Calculated properties

amorphous Al2O3 with a surface fluorine density of 7.2 nm⁻², surface Al atom (bonded to 2 F and 3 O; 1.6 Å below the adsorbate-free surface's top heavy atom; one of 2 alike) beside reacted BCl3 (split into BCl2 (on O) and Cl (on Al)), θ = 0.90 nm⁻² / PBEsol ΔSCF on r²SCAN+rVV10 geometries (remark: its lab check passed, but had no case like this; one small patch, and a learned potential made the glass; the surface is metastable, as it has a lower form; its calibration, in a metal, may not carry over; other products may be lower) / Al 2p3/2 core ionization energy (relative to the vacuum level of the surface with no adsorbate, calibrated using one experimental peak): 81.64 eV